Calculated properties

When a polar-face SiO₂/4H-SiC structure with one Si atom near the interface replaced by Al (1.4 Å from the SiO₂/4H-SiC(000-1) interface (C face, interface 2), on the SiC side, site bonded to 4 C) is calculated with HSE06 hybrid DFT (remark: one site in one model; this method missed its lab check), the Franck–Condon level for 0 → -1 above the valence band top of 4H-SiC is 1.60 eV, the reorganization energy in the final charge state, q = 0 → -1 is 0.70 eV, the Franck–Condon level for -1 → 0 above the valence band top of 4H-SiC is 0.34 eV, the reorganization energy in the final charge state, q = -1 → 0 is 0.56 eV and the configuration-coordinate difference ΔQ between the 0 and -1 charge states is 1.1 amu^½ Å.